Task: estimate the DFT-r2SCAN result for the Ag-Au-Zn compound AgAu5Zn2 (Pbam).
Answer: Ag 4d partial density of states at the Fermi level per eV per Ag atom 0.056, Au 5d partial density of states at the Fermi level per eV per Au atom 0.089 and Zn 3d partial density of states at the Fermi level per eV per Zn atom 0.003

Q: What does r2SCAN+rVV10 give for C13H9IN2O6 (P-1)?
A: The theoretical smallest same-k valence-to-conduction gap with SOC is 2.16 eV.